Simulation summary

With DFT-r2SCAN, we obtain for Sr2Cu2MgO2Se2 (No. 139) (under an applied pressure of 4 GPa) a reciprocal of the direction-averaged inverse hole effective mass of 0.640 m_e. Calculations on Sc2TiO (No. 194) (constrained to the Sc2ZrO lattice) with DFT-PBEsol yield a density of states N(E) averaged over approximately EF ± 0.2 eV of 0.990 states/eV per atom. Calculations on ScCo2Ga4 (R-3m) with DFT-PBEsol yield an atomic volume of 14 Å^3/atom. With EAM (force field), we obtain for Co2NiCu (No. 99) an atomic volume of 11 Å^3/atom. With DFT-PBEsol, we obtain for Al2Mo5 (No. 12) a softest optical mode frequency at q = 0 (negative if unstable) of 123.8 cm^-1. Calculations on Li2CdSiS2Se2 (No. 7) with DFT-r2SCAN yield a strong-absorption onset (α = 10 μm⁻¹) of 3.596 eV, a reflectivity R(λ = 589 nm) of 17.19 %, a refractive index at 589 nm of 2.416, an Im(ñ) at 589 nm of 0.000, a refractive index at 193 nm of 2.319 and an Im(ñ) at 193 nm of 1.188. With DFT-r2SCAN, we obtain for PdCu2Al3 (No. 123) (biaxially strained by -0.8% in the (001) plane) a density of states N(E) averaged over approximately EF ± 0.2 eV of 0.208 states/eV per atom and an average in-plane stress (tensile positive) of -0.285 GPa. Calculations on Sr2IrRhZn4 (No. 38) with MS0 yield a density of states N(E) averaged over approximately EF ± 0.2 eV of 0.497 states/eV per atom. Calculations on GaAlN2 (Cm) with DFT-r2SCAN yield a reciprocal of the direction-averaged inverse hole effective mass of 0.649 m_e. Calculations on MnCoPd2Ni8 (No. 107) with MACE-MPA-0 (machine-learned potential) yield a ΔEf of 0.0 eV per atom. With DFT-r2SCAN, we obtain for InGa5Sb3As3 (No. 25) a ΔEf of -0.3 eV per atom. With WC, we obtain for Hf2TaRu (No. 123) (remark: doubtful: it includes the strain energy of another functional's geometry) a ΔEf of -0.3 eV per atom.